DFT results

Formula	Theory	Remark	Result
Cd2GeAs4(100) covered by GaS(0001)	r2SCAN+rVV10	-	work of separation per unit area 0.30 J/m²; shortest interatomic distance across the interface 3.34 Å; interfacial dipole energy -0.21 eV
cubic HfO2(111) grown on AlGaN2(010) [wurtzite (10-10)]	r2SCAN+rVV10 with HSE06 band edges	-	valence band discontinuity ΔE_v (positive if higher in HfO2) -1.21 eV; conduction band discontinuity ΔE_c (positive if higher in HfO2) -0.17 eV
NiSi deposited on Si(001), with segregated Be	r2SCAN with HSE06 band edges	this method failed its lab check	Φ_Bn 0.58 eV; Φ_Bp 0.54 eV
Sn(100)/TiN(001) (rock salt structure)	r2SCAN+rVV10	-	interface separation energy 1.03 J/m²; work of adhesion W_ad (at most 2γ_metal) 1.03 J/m²; contact angle θ 43 deg; interlayer distance at the interface 2.87 Å
Zr2Cu on c-BN(110)	r²SCAN	-	interface energy E_int 1.91 J/m²
ScAlN2(010) [wurtzite (10-10)] covered by TmOI(001)	r2SCAN+rVV10	-	work of separation per unit area 0.40 J/m²; shortest interatomic distance across the interface 3.14 Å; interfacial dipole energy -0.42 eV
Pd3B deposited on GaN(0001)	r2SCAN with HSE06 band edges	this method failed its lab check	Φ_Bn 1.19 eV; Φ_Bp 1.96 eV
crystalline NbZrC2/a-Al2O3 interface, with 2 O/nm² at the interface	r²SCAN	a learned potential made the glass	vacuum work function of the electrode cleaved from the insulator 4.544 eV; rigid work of separation 3.111 J/m²
AgYTe2(001) grown on t-HfO2(001)	r2SCAN+rVV10 with HSE06 band edges	-	valence band discontinuity ΔE_v (positive if higher in AgYTe2) 3.94 eV; conduction band discontinuity ΔE_c (positive if higher in AgYTe2) -0.93 eV
WSeS/WSeTe vdW heterojunction	HSE06 with r2SCAN's spin-orbit shift	-	theoretical band gap E_g of WSeTe 1.493 eV; theoretical band gap E_g of WSeS 1.904 eV
Sn3Ru on amorphous Al2O3	r²SCAN	a learned potential made the glass; this method failed a lab check: effective work function on HfO₂	effective gate work function φ_m,eff 4.458 eV
Rh(001)/ZnF2(100) (rutile structure)	r2SCAN+rVV10	this method failed a lab check: a work of adhesion's change between two substrates	interface separation energy 0.86 J/m²; work of adhesion W_ad (at most 2γ_metal) 0.86 J/m²; contact angle θ 136 deg